Computed values

DD-RSH-CAM run on RbErS2 (R-3m) (remark: 4f levels left out) finished: calculated band gap = 4.0 eV
r2SCAN run on monoclinic manganese arsenide Mn4As3 (C2/m) finished: calculated band gap = 0.0 eV
HSE06+D3 run on monoclinic P4O7Se (P21/c) finished: calculated band gap = 4.9 eV
r2SCAN+rVV10 run on Ga2Te3 (Cc) finished: calculated band gap = 0.9 eV [expt.: Ga2Te3 (sphalerite, F-43m): band gap 1.35 eV (298 K)]
r2SCAN+U run on monoclinic Ge2VO6 (C2/c) finished: calculated band gap = 1.1 eV
HSE06 run on CsAl3(Se2O5)3(SeO3)2 (P-62c) finished: calculated band gap = 5.0 eV
r2SCAN run on cubic Cd3SiO5 (P-43m) finished: calculated band gap = 0.7 eV
HSE06 run on tetragonal Ra3Ga2O5F2 (I4/mmm) finished: calculated band gap = 2.7 eV